Crystal, System, Functional, Remark, "Impurity segregation energy at its preferred segregation site, relative to its preferred site in bulk molybdenum (negative if bound) [eV]"
solute Ag at the Σ11 (332) [1-10] symmetric tilt boundary of a bcc Mo bicrystal, GB solute coverage = 1.07 atoms nm⁻², r²SCAN, this method missed its lab check, -1.02